{"compound": "GdS2", "space_group": "P2_1/c", "system": "(001) facet, 15.5 Å thick layer", "method": "PBEsol", "ionisation energy [eV]": 4.92}
{"compound": "ordered Cd0.2Hg0.2Zn0.6Se", "space_group": "Imm2", "system": "(100) facet, 4.1 Å thick layer", "method": "HSE03", "ionisation energy [eV]": 5.86}
{"compound": "Bi2Se2Te", "space_group": "R3m", "system": "sheet, 3 layers", "method": "PBEsol+D3", "remark": "doubtful", "ionisation energy [eV]": 4.70}
{"compound": "Li2O", "space_group": "Fm-3m", "system": "(311) surface, 18.0 Å film", "method": "mBEEF", "ionisation energy [eV]": 4.61}
{"compound": "GaSF", "system": "sheet", "method": "r2SCAN", "remark": "doubtful", "ionisation energy [eV]": 7.40}
{"compound": "EuI2", "space_group": "Pnma", "system": "(001) surface, 8.2 Å film", "method": "HSE06", "ionisation energy [eV]": 5.49}
{"compound": "ErVO4", "space_group": "I41/a", "system": "(001) surface, 8.3 Å film", "method": "HSE06", "ionisation energy [eV]": 8.36}
{"compound": "rocksaline MgMoN2", "system": "(11-20) facet, 4.3 Å thick layer", "method": "r2SCAN+D3(BJ)", "ionisation energy [eV]": 3.95}
{"compound": "Sc2S3", "space_group": "R-3c", "system": "(10-10) facet, 5.5 Å thick layer", "method": "r2SCAN", "ionisation energy [eV]": 6.99}
{"compound": "Cd4ZnS4Se", "space_group": "R3m", "system": "(11-20) surface, 4.1 Å film", "method": "HSE06", "ionisation energy [eV]": 6.56}
{"compound": "AuNbS3", "space_group": "P2_1/m", "system": "nanosheet, layer count 1", "method": "r2SCAN+rVV10", "ionisation energy [eV]": 5.77}
{"compound": "IrAsTe", "space_group": "P2_1/c", "system": "(001) facet, 12.4 Å thick layer", "method": "r2SCAN", "ionisation energy [eV]": 4.91}
{"compound": "ZnSnPSb", "space_group": "Cc", "system": "(010) surface, 12.7 Å film", "method": "vdW-DF-cx", "ionisation energy [eV]": 4.86}
{"compound": "PtSSe", "space_group": "P-3m1", "system": "nanosheet, layer count 3", "method": "r2SCAN+rVV10", "remark": "doubtful", "ionisation energy [eV]": 5.08}
{"compound": "BaSnNb2O8", "space_group": "C2/m", "system": "(100) surface, 13.5 Å film", "method": "PBEsol", "ionisation energy [eV]": 5.98}
{"compound": "Re2S3Se", "space_group": "P-1", "system": "sheet, 2 layers", "method": "HSE06+D3(BJ)", "ionisation energy [eV]": 6.13}
{"compound": "Pb4SnSe4Te", "space_group": "Cm", "system": "(010) facet, 4.3 Å thick layer", "method": "LDA", "ionisation energy [eV]": 4.75}
{"compound": "ordered Cd0.75Hg0.25S0.75Se0.25", "space_group": "Cm", "system": "(010) facet, 6.3 Å thick layer", "method": "PBEsol", "ionisation energy [eV]": 5.92}
{"compound": "Ba4SbI5", "space_group": "C2/m", "system": "(010) facet, 10.1 Å thick layer", "method": "optPBE-vdW", "ionisation energy [eV]": 3.86}
{"compound": "SbBO3", "system": "substitutional titanium impurity at the antimony site in a sheet, site fraction 1/6", "method": "PBEsol", "remark": "doubtful", "ionisation energy [eV]": 3.59}
{"compound": "RbMnVCl6", "space_group": "P312", "system": "(11-20) surface, 6.3 Å film", "method": "LDA", "ionisation energy [eV]": 5.49}
{"compound": "BaZnP", "system": "(010) film, about 12 Å thick (on the ordered crystal's own axes), with Hg for the outermost Zn", "method": "HSE06", "ionisation energy [eV]": 3.62}
{"compound": "In3PAs2", "space_group": "I-4m2", "system": "(100) facet, 4.3 Å thick layer", "method": "r2SCAN", "ionisation energy [eV]": 5.34}
{"compound": "Ti2N2O", "space_group": "Cmc21", "system": "(010) surface, 9.0 Å film", "method": "HSE06", "ionisation energy [eV]": 5.48}
{"compound": "BiVO4", "space_group": "C2", "system": "(100) facet, 6.3 Å thick layer", "method": "PBEsol", "ionisation energy [eV]": 8.19}
{"compound": "Mg4VO5", "space_group": "I4/m", "system": "(001) surface, 6.4 Å film", "method": "r2SCAN+D3(BJ)-ATM", "remark": "not the ground state", "ionisation energy [eV]": 1.89}
{"compound": "Cs2Cd2OSe2", "space_group": "C2/m", "system": "(010) facet, 10.8 Å thick layer", "method": "EV93", "ionisation energy [eV]": 4.07}
{"compound": "BeH2", "space_group": "I-42d", "system": "(110) facet, 8.3 Å thick layer", "method": "LDA", "ionisation energy [eV]": 7.38}
{"compound": "CuBSSe", "space_group": "Cc", "system": "(010) facet, 3.6 Å thick layer", "method": "BEEF-vdW", "ionisation energy [eV]": 5.80}
{"compound": "KCuS", "space_group": "Pnma", "system": "(001) facet, 9.3 Å thick layer", "method": "r2SCAN+D3(BJ)-ATM", "ionisation energy [eV]": 3.63}
{"compound": "GaAl2N3", "space_group": "P31m", "system": "(10-10) facet, 9.4 Å thick layer", "method": "r2SCAN", "ionisation energy [eV]": 6.04}
{"compound": "BaPdCl4", "space_group": "Pbcn", "system": "(010) facet, 6.2 Å thick layer", "method": "r2SCAN", "ionisation energy [eV]": 5.99}